Computed values

| crystal | case | theory | remark | result |
|---|---|---|---|---|
| dangling-bond Si atom (neighbours: two N, one O) exchanged for Sb, near the interface of Si4O5N2 on Si(001) | 4.1 Å deep in a-Si4O5N2, measured from interface 1 | HSE06 | one site in one model; not checked against measurements | passivation reaction energy (negative if exothermic) exchanging atoms with rhombohedral Sb and Si (Fermi level at mid-gap of Si) 2.48 eV |
| Si dangling bond (backed by three O) with Sb in place of the Si near the interface of nitrided SiO2 on Si(001) | 5.9 Å deep in a-SiO2, measured from interface 1 | HSE06 | one site in one model; not checked against measurements | passivation reaction energy (negative if exothermic) exchanging atoms with rhombohedral Sb and Si (Fermi level at mid-gap of Si) 1.71 eV |
| a Si dangling bond (backed by three N) with Sb in place of the Si near the interface of Si3N4 on the polar faces of GaN | 1.0 Å into the amorphous Si3N4 from interface 2, the N face, (000-1), of GaN against Si3N4 | HSE06 | one site in one model; not checked against measurements | passivation reaction energy (negative if exothermic) exchanging atoms with rhombohedral Sb and Si (Fermi level at mid-gap of GaN) 2.41 eV |